* Ga4P3Sb (space group P3m1): rMS-RPBEl formation enthalpy -0.3 eV/atom
* Sr2PtAl (space group R3m): r2SCAN lattice parameter along the a axis 4.335 Å, lattice constant c 25.12 Å, mass per unit volume 4.841 g/cm³, avg. NN distance rNN 2.909 Å, d_min(Al–first shell) 2.503 Å, first-shell Al bond distance (max.) 2.503 Å